Relaxed structures from a DFT study of Si on Ga's site at the P core of the 90° Shockley partial in GaP (F-43m)

They can include metastable forms and reference structures, such as a clean host or a free molecule. Learned potentials proposed many of the starting structures, and made any amorphous part.

The defect in the dipole's cell (Ga287P288Si, charge -1), relaxed in r2SCAN:
576
Lattice="18.8726 -18.9398 0.0166 21.1277 18.9398 -0.0294 0 0 15.4207" pbc="T T T"
P 21.748 -13.01 0.008
Ga 17.302 -12.219 0.008
P 10.554 -9.869 0.013
P 17.276 -9.853 0.008
P 23.921 -9.834 0.006
Ga 19.508 -9.067 0.008
P 19.547 -6.704 0.011
P 26.159 -6.713 0.012
Ga 28.371 -5.953 0.032
Ga 8.266 -5.876 0.012
Ga 15.1 -5.901 0.002
Ga 21.775 -5.909 0.01
P 28.425 -3.6 0.036
P 8.175 -3.514 0.011
P 15.228 -3.54 0
P 21.899 -3.55 0.011
Ga 3.656 -2.752 0.008
Ga 17.499 -2.755 0.007
Ga 24.128 -2.744 0
P 17.829 -0.406 0.008
P 24.414 -0.396 0.008
Ga 1.058 0.403 0.008
Ga 7.592 0.394 0.047
Ga 20.06 0.405 -0.002
P 27.054 2.716 0.006
P 34.074 2.716 -0.004
P 20.334 2.761 0.006
P 13.812 2.888 -0.005
Ga 16.005 3.606 0.005
Ga 22.577 3.56 0.006
P 29.423 5.826 0.015
P 16.075 5.95 0.007
P 22.683 5.924 0.004
Ga 18.28 6.723 0
Ga 24.923 6.708 0.007
Ga 31.662 6.669 -0.013
P 11.667 9.056 -0.011
P 18.296 9.077 -0.002
P 24.955 9.075 -0.002
Ga 13.872 9.826 0.013
Ga 20.506 9.87 -0.008
Ga 27.194 9.862 0.002
P 13.846 12.178 0.04
P 20.464 12.231 -0.018
P 27.166 12.233 -0.012
Ga 16.046 12.955 -0.021
Ga 22.679 13.024 -0.018
P 3.303 -0.397 0.063
Ga 29.374 3.413 0.051
Ga 30.625 -2.881 0.181
Ga 13.387 0.588 0.237
P 31.217 -0.606 0.678
Ga 11.163 0.586 1.295
P 33.292 -0.596 1.609
P 11.773 -3.427 1.79
P 10.551 2.832 1.826
P 16.324 -16.167 1.924
Ga 18.54 -15.366 1.933
P 18.428 -13.008 1.933
P 25.04 -12.979 1.915
Ga 13.906 -12.255 1.933
Ga 20.645 -12.22 1.934
P 13.907 -9.867 1.93
P 20.613 -9.86 1.934
P 27.217 -9.858 1.92
Ga 16.153 -9.068 1.937
Ga 22.827 -9.063 1.936
Ga 29.438 -9.139 1.932
Ga 9.438 -9.031 1.944
P 29.431 -6.808 1.939
P 16.195 -6.696 1.943
P 22.858 -6.707 1.937
P 9.451 -6.632 1.935
Ga 18.443 -5.913 1.94
Ga 25.074 -5.926 1.936
Ga 11.711 -5.815 1.873
P 25.164 -3.569 1.935
P 4.824 -3.527 1.943
P 18.571 -3.549 1.948
Ga 33.741 -2.908 1.906
Ga 14.127 -2.697 1.908
Ga 20.819 -2.747 1.938
P 21.094 -0.391 1.947
P 27.629 -0.441 1.885
Ga 23.337 0.415 1.919
Ga 37.787 0.417 1.891
P 4.07 2.766 1.919
P 17.041 2.759 1.933
P 23.678 2.766 1.938
Ga 32.823 3.43 1.914
Ga 25.962 3.534 1.936
Ga 6.24 3.613 1.89
Ga 19.256 3.556 1.937
Ga 12.715 3.671 1.901
P 32.785 5.836 1.91
P 19.36 5.919 1.93
P 26.045 5.908 1.936
P 12.762 6 1.926
Ga 8.367 6.743 1.876
Ga 14.978 6.72 1.93
Ga 21.581 6.718 1.931
Ga 28.309 6.66 1.947
P 14.982 9.065 1.937
P 21.613 9.083 1.923
P 28.335 9.058 1.928
Ga 17.187 9.848 1.925
Ga 23.84 9.877 1.924
P 17.148 12.201 1.916
P 23.811 12.244 1.914
Ga 19.346 13.004 1.91
Ga 26.042 13.047 1.918
P 19.229 15.362 1.889
Ga 21.424 16.17 1.894
P 21.129 18.533 1.904
Ga 31.625 -6.055 2.021
Ga 27.375 -2.799 1.953
Ga 7.058 -2.682 1.977
P 14.635 -0.381 1.982
Ga 4.451 0.41 1.976
Ga 16.832 0.395 1.961
P 30.474 2.637 2.036
P 31.585 -3.723 2.12
P 6.736 -0.326 2.099
Ga 29.806 0.347 2.309
P 11.316 -0.347 3.524
P 36.612 -0.41 3.737
Ga 34.314 0.387 3.658
P 12.814 -6.631 3.834
P 34.839 -3.618 3.847
Ga 10.757 -2.641 3.77
Ga 1.083 0.407 3.84
Ga 26.593 0.379 3.79
P 34.05 2.736 3.813
P 13.741 2.767 3.818
P 7.279 2.89 3.838
Ga 36.297 3.553 3.813
Ga 9.477 3.658 3.771
P 9.465 5.998 3.798
Ga 31.673 6.676 3.846
Ga 27.219 9.899 3.85
P 20.456 12.219 3.839
P 27.221 12.29 3.841
Ga 16.049 12.966 3.848
Ga 22.669 13.014 3.839
P 22.549 15.373 3.826
Ga 18.123 16.174 3.808
P 19.649 -16.172 3.86
Ga 21.854 -15.374 3.866
P 15.066 -13.022 3.855
P 21.744 -13.017 3.862
Ga 17.3 -12.227 3.859
Ga 23.948 -12.226 3.857
P 10.558 -9.865 3.868
P 17.278 -9.862 3.861
P 23.908 -9.873 3.861
Ga 19.508 -9.073 3.862
Ga 26.115 -9.109 3.853
Ga 12.792 -9.025 3.851
P 26.115 -6.77 3.862
P 19.549 -6.71 3.864
Ga 28.334 -6.086 3.864
Ga 15.082 -5.872 3.87
Ga 21.774 -5.912 3.863
Ga 8.338 -5.771 3.869
P 28.323 -3.769 3.858
P 21.894 -3.552 3.866
P 15.181 -3.502 3.881
P 8.358 -3.357 3.873
Ga 3.632 -2.763 3.86
Ga 24.118 -2.758 3.861
Ga 17.474 -2.739 3.877
P 3.307 -0.403 3.862
P 17.809 -0.39 3.933
P 24.377 -0.401 3.857
Ga 13.527 0.387 3.892
Ga 20.055 0.407 3.9
P 27.064 2.717 3.885
P 20.34 2.764 3.867
Ga 15.95 3.544 3.854
Ga 22.582 3.566 3.863
P 16.044 5.906 3.857
P 22.692 5.933 3.859
P 29.423 5.853 3.904
Ga 11.671 6.744 3.853
Ga 18.257 6.695 3.856
Ga 24.934 6.723 3.858
P 11.664 9.079 3.859
P 18.283 9.055 3.851
P 24.974 9.097 3.85
Ga 13.886 9.8 3.875
Ga 20.494 9.857 3.85
P 13.872 12.135 3.903
Ga 29.394 3.46 3.958
Ga 30.443 -2.927 4.061
Ga 7.729 0.584 4.099
P 29.87 -0.621 4.588
Ga 9.947 0.578 5.165
P 27.824 -0.596 5.548
P 33.459 -0.462 5.622
Ga 37.73 0.403 5.687
P 10.519 2.826 5.683
Ga 8.371 6.736 5.742
P 19.227 15.374 5.746
P 21.121 18.544 5.726
P 16.299 -16.175 5.774
Ga 18.525 -15.378 5.785
P 18.418 -13.016 5.789
P 25.038 -12.978 5.798
Ga 13.945 -12.213 5.784
Ga 20.639 -12.228 5.791
P 20.607 -9.866 5.792
P 27.219 -9.859 5.781
P 13.927 -9.839 5.776
Ga 16.169 -9.057 5.787
Ga 22.821 -9.072 5.787
Ga 29.434 -9.118 5.805
Ga 9.44 -9.03 5.795
P 29.43 -6.781 5.812
P 16.211 -6.692 5.785
P 22.849 -6.716 5.793
P 9.45 -6.634 5.795
Ga 31.638 -6.053 5.839
Ga 25.066 -5.952 5.791
Ga 18.457 -5.91 5.792
Ga 11.708 -5.816 5.781
P 4.801 -3.554 5.78
P 18.59 -3.55 5.794
P 25.14 -3.6 5.797
P 11.761 -3.425 5.78
Ga 27.35 -2.901 5.769
Ga 33.734 -2.826 5.757
Ga 7.02 -2.697 5.781
Ga 14.084 -2.676 5.83
Ga 20.84 -2.749 5.801
P 21.15 -0.396 5.809
Ga 4.296 0.401 5.82
Ga 23.382 0.419 5.802
P 4.064 2.77 5.782
P 17.019 2.759 5.791
P 23.678 2.772 5.795
Ga 19.246 3.549 5.79
Ga 32.919 3.539 5.784
Ga 6.243 3.614 5.788
Ga 12.721 3.577 5.753
Ga 25.946 3.552 5.788
P 12.75 5.934 5.768
P 19.354 5.915 5.786
P 26.042 5.92 5.79
P 32.842 5.909 5.769
Ga 14.963 6.689 5.787
Ga 21.578 6.711 5.785
Ga 28.297 6.696 5.808
P 14.981 9.036 5.798
P 21.61 9.075 5.778
P 28.33 9.081 5.786
Ga 17.185 9.832 5.778
Ga 23.837 9.866 5.777
P 17.153 12.185 5.769
P 23.802 12.23 5.766
Ga 19.345 13.011 5.763
Ga 26.031 13.027 5.763
Ga 21.424 16.18 5.752
P 31.613 -3.717 5.907
P 6.483 -0.381 5.857
Ga 16.675 0.405 5.853
P 30.686 2.698 5.888
P 14.381 -0.323 5.952
Ga 31.316 0.399 6.112
P 9.794 -0.371 7.373
Ga 34.534 0.36 7.537
Ga 10.402 -2.665 7.618
P 36.745 -0.418 7.645
Ga 9.492 3.63 7.627
P 19.638 -16.173 7.716
Ga 21.843 -15.374 7.721
P 15.071 -13.013 7.715
P 21.748 -13.01 7.719
Ga 17.303 -12.219 7.72
Ga 23.944 -12.184 7.713
P 10.56 -9.858 7.725
P 17.279 -9.852 7.719
P 23.922 -9.834 7.716
Ga 19.511 -9.065 7.721
Ga 26.137 -9.064 7.707
Ga 12.802 -9.049 7.708
P 12.844 -6.67 7.689
P 19.554 -6.7 7.725
P 26.161 -6.71 7.721
Ga 28.377 -5.956 7.733
Ga 8.266 -5.875 7.724
Ga 15.104 -5.897 7.715
Ga 21.784 -5.905 7.726
P 28.44 -3.591 7.734
P 34.819 -3.641 7.687
P 8.175 -3.514 7.722
P 15.233 -3.537 7.713
P 21.92 -3.542 7.733
Ga 3.655 -2.752 7.718
Ga 17.506 -2.752 7.724
Ga 24.158 -2.748 7.736
P 17.84 -0.403 7.726
P 24.55 -0.4 7.665
Ga 1.051 0.402 7.72
Ga 20.077 0.405 7.725
Ga 26.852 0.391 7.653
P 27.111 2.739 7.689
P 34.077 2.707 7.692
P 7.331 2.779 7.695
P 20.337 2.763 7.72
P 13.811 2.889 7.707
Ga 16.002 3.609 7.717
Ga 22.58 3.562 7.723
Ga 36.299 3.561 7.688
P 22.684 5.925 7.716
P 29.432 5.862 7.728
P 9.46 5.972 7.665
P 16.073 5.951 7.718
Ga 11.67 6.716 7.693
Ga 18.277 6.725 7.713
Ga 24.926 6.704 7.72
Ga 31.677 6.686 7.702
P 11.664 9.056 7.707
P 18.295 9.079 7.71
P 24.956 9.073 7.709
Ga 13.879 9.8 7.725
Ga 20.505 9.873 7.704
Ga 27.193 9.864 7.715
P 13.86 12.142 7.747
P 20.463 12.233 7.694
P 27.166 12.235 7.7
Ga 16.05 12.951 7.691
Ga 22.679 13.025 7.694
P 22.565 15.385 7.681
Ga 18.115 16.154 7.678
P 3.298 -0.397 7.775
Ga 7.592 0.394 7.76
Ga 29.422 3.468 7.775
Ga 30.657 -2.89 7.879
Ga 13.384 0.59 7.95
P 31.286 -0.607 8.279
Ga 11.161 0.586 9.007
P 33.315 -0.589 9.306
P 11.773 -3.426 9.5
P 10.55 2.832 9.538
P 16.318 -16.169 9.637
Ga 18.535 -15.367 9.645
P 18.428 -13.008 9.645
P 25.039 -12.976 9.627
Ga 13.909 -12.256 9.644
Ga 20.646 -12.217 9.646
P 13.91 -9.866 9.642
P 20.619 -9.855 9.646
P 27.214 -9.854 9.633
Ga 16.156 -9.066 9.649
Ga 22.835 -9.055 9.648
Ga 29.43 -9.132 9.648
P 9.451 -6.632 9.647
Ga 11.711 -5.814 9.584
Ga 33.742 -2.895 9.63
Ga 14.126 -2.696 9.619
P 21.17 -0.389 9.645
Ga 23.454 0.403 9.63
Ga 37.754 0.412 9.596
P 4.069 2.768 9.63
P 17.041 2.762 9.643
P 23.703 2.761 9.639
Ga 32.825 3.42 9.622
Ga 6.239 3.615 9.601
Ga 19.256 3.559 9.648
Ga 12.713 3.671 9.613
P 32.792 5.831 9.619
P 19.36 5.921 9.641
P 26.056 5.894 9.64
P 12.762 5.999 9.639
Ga 8.365 6.746 9.589
Ga 14.979 6.715 9.645
Ga 21.581 6.718 9.642
P 21.613 9.083 9.634
P 28.336 9.063 9.642
Ga 17.187 9.849 9.638
Ga 23.84 9.877 9.634
P 17.148 12.203 9.631
P 23.811 12.243 9.625
Ga 19.345 13.008 9.622
Ga 26.041 13.047 9.63
P 19.23 15.365 9.605
Ga 21.423 16.174 9.606
P 21.108 18.535 9.609
Ga 9.441 -9.03 9.659
P 29.418 -6.795 9.658
P 16.201 -6.693 9.655
P 22.873 -6.697 9.651
Ga 31.629 -6.113 9.714
Ga 18.451 -5.908 9.654
Ga 25.091 -5.912 9.65
P 25.217 -3.553 9.67
P 4.823 -3.527 9.654
P 18.586 -3.543 9.66
Ga 27.439 -2.772 9.671
Ga 7.057 -2.681 9.688
Ga 20.839 -2.741 9.657
P 14.635 -0.381 9.692
P 27.717 -0.424 9.657
Ga 4.447 0.41 9.687
Ga 16.832 0.397 9.671
P 30.486 2.637 9.734
Ga 25.985 3.514 9.654
Ga 28.314 6.667 9.667
P 14.985 9.058 9.654
P 31.588 -3.781 9.834
P 6.733 -0.325 9.81
Ga 29.92 0.315 9.919
P 11.315 -0.348 11.234
Ga 34.28 0.364 11.416
P 12.815 -6.634 11.544
Ga 10.756 -2.641 11.48
P 36.603 -0.407 11.463
Ga 1.071 0.408 11.546
P 34.036 2.721 11.53
P 13.742 2.766 11.528
P 7.28 2.892 11.549
Ga 36.282 3.543 11.528
Ga 9.477 3.66 11.482
P 9.465 6 11.509
Ga 22.669 13.015 11.549
P 22.549 15.375 11.537
Ga 18.122 16.182 11.522
P 19.648 -16.169 11.571
Ga 21.854 -15.369 11.577
P 15.063 -13.029 11.568
P 21.75 -13.009 11.573
Ga 17.297 -12.229 11.571
Ga 23.955 -12.211 11.569
P 10.559 -9.873 11.579
P 17.28 -9.863 11.572
P 23.924 -9.853 11.573
Ga 19.511 -9.07 11.573
Ga 26.133 -9.073 11.566
Ga 12.791 -9.029 11.562
P 19.558 -6.706 11.575
P 26.149 -6.722 11.58
Ga 28.367 -6.002 11.591
Ga 15.082 -5.872 11.579
Ga 21.786 -5.902 11.578
Ga 8.338 -5.771 11.58
P 28.443 -3.645 11.62
P 34.834 -3.608 11.568
P 15.182 -3.502 11.589
P 21.922 -3.544 11.579
P 8.357 -3.357 11.583
Ga 3.631 -2.761 11.57
Ga 17.475 -2.737 11.582
Ga 24.155 -2.739 11.596
P 3.298 -0.402 11.57
P 17.825 -0.389 11.631
P 24.474 -0.394 11.584
Ga 13.526 0.387 11.601
Ga 20.08 0.404 11.587
P 27.074 2.718 11.605
P 20.348 2.763 11.569
Ga 15.95 3.544 11.565
Ga 22.593 3.558 11.569
P 29.429 5.841 11.612
P 16.045 5.906 11.571
P 22.696 5.927 11.563
Ga 11.67 6.747 11.563
Ga 18.257 6.696 11.567
Ga 24.939 6.714 11.564
Ga 31.674 6.664 11.558
P 11.664 9.083 11.569
P 18.284 9.056 11.562
P 24.976 9.091 11.557
Ga 13.887 9.798 11.591
Ga 20.495 9.858 11.561
Ga 27.219 9.898 11.563
P 13.873 12.133 11.616
P 20.455 12.22 11.55
P 27.22 12.29 11.552
Ga 16.047 12.974 11.561
Si 30.562 -2.904 11.678
P 30.941 -0.755 11.689
Ga 26.75 0.351 11.69
Ga 29.387 3.44 11.665
Ga 7.729 0.585 11.809
Ga 9.946 0.579 12.874
P 33.485 -0.427 13.45
Ga 37.727 0.401 13.407
P 10.52 2.826 13.392
P 21.12 18.545 13.441
P 16.295 -16.176 13.488
Ga 18.522 -15.378 13.496
P 18.42 -13.015 13.5
P 25.04 -12.974 13.508
Ga 13.928 -12.233 13.494
Ga 20.641 -12.223 13.501
P 13.919 -9.853 13.486
P 20.614 -9.86 13.502
P 27.222 -9.851 13.491
Ga 16.162 -9.065 13.496
Ga 22.829 -9.057 13.498
Ga 29.434 -9.108 13.512
Ga 9.439 -9.035 13.505
P 29.428 -6.768 13.527
P 16.207 -6.698 13.493
P 22.868 -6.7 13.505
P 9.45 -6.637 13.505
Ga 31.628 -6.032 13.54
Ga 18.453 -5.913 13.499
Ga 25.086 -5.91 13.509
Ga 11.707 -5.819 13.49
P 4.801 -3.553 13.49
P 18.585 -3.553 13.497
P 25.215 -3.561 13.511
P 11.76 -3.427 13.489
Ga 33.733 -2.776 13.467
Ga 7.019 -2.696 13.491
Ga 14.083 -2.677 13.537
Ga 20.833 -2.75 13.5
Ga 27.41 -2.686 13.542
P 21.144 -0.398 13.505
P 27.937 -0.43 13.545
Ga 4.294 0.402 13.527
Ga 23.378 0.41 13.495
P 4.065 2.772 13.491
P 17.022 2.757 13.498
P 23.679 2.767 13.503
Ga 19.25 3.546 13.493
Ga 32.878 3.485 13.497
Ga 6.243 3.617 13.498
Ga 12.722 3.577 13.462
Ga 25.95 3.552 13.51
P 12.752 5.934 13.476
P 19.357 5.912 13.493
P 26.04 5.921 13.5
P 32.825 5.872 13.484
Ga 8.372 6.742 13.451
Ga 14.963 6.693 13.501
Ga 21.581 6.707 13.49
Ga 28.299 6.684 13.518
P 14.98 9.042 13.515
P 21.611 9.072 13.486
P 28.331 9.073 13.496
Ga 17.185 9.834 13.488
Ga 23.838 9.863 13.484
P 17.152 12.187 13.479
P 23.803 12.228 13.474
Ga 19.344 13.013 13.474
Ga 26.031 13.027 13.474
P 19.227 15.375 13.456
Ga 21.424 16.181 13.463
P 31.578 -3.673 13.553
P 6.481 -0.381 13.565
Ga 16.68 0.403 13.551
P 30.639 2.616 13.583
P 14.384 -0.324 13.657
Ga 31.173 0.278 13.779
P 9.795 -0.371 15.083
Ga 10.402 -2.665 15.327
Ga 26.678 0.355 15.309
Ga 34.571 0.384 15.308
Ga 9.493 3.631 15.336
P 19.639 -16.173 15.425
Ga 21.844 -15.374 15.43
P 15.069 -13.01 15.426
Ga 23.944 -12.184 15.423
Ga 12.796 -9.056 15.416
Ga 26.136 -9.064 15.419
P 12.84 -6.676 15.397
P 34.812 -3.641 15.383
P 36.767 -0.417 15.384
P 7.332 2.779 15.404
Ga 36.296 3.567 15.4
P 9.462 5.973 15.372
Ga 11.673 6.716 15.4
P 22.566 15.384 15.39
Ga 18.11 16.155 15.386
